DFT results

compound & space group & case & theory & result \\
\hline
monoclinic C$_6$H$_4$BCl$_3$N$_2$Se & C2/m, no. 12 & external pressure of 3 GPa & r²SCAN+D3(BJ) & maximum distance from C to its first-shell neighbors 1.438 angstrom; volumetric change -13.85 % \\
GeH3Br & Cmc21 & - & rVV10 & E$_f$ -0.17 eV per atom \\
rhombohedral intermetallic W$_4$Cr$_9$ & R$\bar{3}$m, no. 166 & under biaxial strain of -2.4% in the (0001) plane & DFT-r2SCAN & lattice strain perpendicular to the (0001) planes 1.962 % \\
tetragonal intermetallic ZnY$_2$Pd$_3$ & P4/mmm, no. 123 & under biaxial strain of +1% in the (001) plane & DFT-HSE06 & mean atomic volume 19.4 A^3/atom \\